Simulation summary

When the (010) surface of ZrTiSi4 [P21/m] (3.6 Å film) is calculated with PBEsol, the workfunction is 4.3 eV.
When the (010) face of AlAs2Ga2Sb [#44] (6.3 Å film) is calculated with PBE, the workfunction is 4.8 eV.